crystal & symmetry & method & result \\
\hline
ZrOTe & P4/nmm & r2SCAN+rVV10 & density 6.53 g/cm³; energy above competing phases 21 meV/atom; cohesive energy 6.19 eV/atom \\
ZrFe$_{4}$Co$_{6}$Pd & P4/mmm & PBE & density 8.60 g/cm³; energy above competing phases 59 meV/atom; cohesive energy 5.11 eV/atom; states at Fermi level 0.65 per eV per atom \\
Ag2RuVO6 & R-3 & r2SCAN+U & density 6.26 g/cm³; energy above competing phases 19 meV/atom \\
NiTiO$_{2}$F$_{2}$ & I4$_{1}$md & r2SCAN+U & density 4.51 g/cm³ \\
C11b HfPd$_{2}$ & - & r2SCAN & density 12.86 g/cm³; cohesive energy 5.67 eV/atom; states at Fermi level 0.584 per eV per atom \\
Ra3CuBeO5 & P21/m & r2SCAN & density 7.16 g/cm³; energy above competing phases 17 meV/atom; cohesive energy 4.93 eV/atom \\
CuZn$_{2}$GaS$_{4}$ & I$\bar{4}$ & r2SCAN & density 4.27 g/cm³; energy above competing phases 5 meV/atom; cohesive energy 3.53 eV/atom \\
W$_{2}$HgAs & P4/nmm & r2SCAN+rVV10 & density 14.09 g/cm³; energy above competing phases 110 meV/atom; cohesive energy 5.09 eV/atom; states at Fermi level 0.37 per eV per atom \\
Cs2AuSn2 & I-4 & r2SCAN & density 5.22 g/cm³; energy above competing phases 81 meV/atom; cohesive energy 2.58 eV/atom \\
Ca2CeScO5 & Cmcm & r2SCAN+U & density 4.67 g/cm³; energy above competing phases 44 meV/atom \\
La3Ac2Sb3As & P63/mcm & r2SCAN & density 7.29 g/cm³; energy above competing phases 81 meV/atom; cohesive energy 4.62 eV/atom; states at Fermi level 0.79 per eV per atom \\
CaNi$_{3}$ & R$\bar{3}$m & r2SCAN & density 6.33 g/cm³; energy above competing phases -4 meV/atom; cohesive energy 4.13 eV/atom; states at Fermi level 0.69 per eV per atom \\